Compound & System & Theory & Remark & Energy of the molecule beside the bond before it reacts (relative to the free gas and the empty glass) [eV] \\
\hline
porous OSG (SiCOH) with CH3/Si = 2/3 (Si$_{27}$C$_{18}$O$_{45}$H$_{54}$ cell) & reaction Si-CH3 + NH3 → Si-NH2 + CH4 of one molecule with one Si-CH3 bond, site selected as typical, Si–C distance 1.83 Å, first shell of 3 O and 1 C for the attacked Si, 3 H and 1 Si for the leaving C, Si–C–neighbor angles 110°, 110°, 112° & PBE0-D3(BJ) on r²SCAN+rVV10 geometries & not checked against measurements; the glass is a bond-switching model & -0.34 \\
hydrogenated amorphous silicon carbonitride (SiCN:H) with 39% H (modelled as Si36N22C28H54) & reaction Si-H + HF → Si-F + H2 of one molecule with one Si-H bond, at one 1.49 Å bond picked for a low transition state, with the attacked Si bonded to 1 H, 2 N and 1 C, and the leaving H to 1 Si & r²SCAN+rVV10 & not checked against measurements; the glass is a bond-switching model & -0.41 \\
a-SiN:H ([H] = 20 at.%, cell composition Si$_{44}$N$_{62}$H$_{26}$) & reaction Si-N + NH3 → Si-NH2 + H-N of one molecule with one Si-N bond, one bond chosen as representative, 1.71 Å long, coordination 4 N at the attacked Si and 3 Si at the leaving N, angles to the bond at that N 111° and 131° & PBE0-D3(BJ) on r²SCAN+rVV10 geometries & not checked against measurements; the glass is a bond-switching model & 0.89 \\
amorphous SiBCN network in which 8% of the atoms are hydrogen (simulation cell Si$_{28}$B$_{24}$N$_{54}$C$_{8}$H$_{10}$) & reaction Si-N + H2O → Si-OH + H-N of one molecule with one Si-N bond, one bond chosen for a low-lying TS, d(Si–N) = 1.84 Å, ∠Si–N–Si = 108° and 129° from this bond, 4 N on the attacked Si, 3 Si on the leaving N & rev-vdW-DF2 on r²SCAN+rVV10 geometries & not checked against measurements; the glass is a bond-switching model; this glass's gap and easiest reactions may be those of defects & -0.84 \\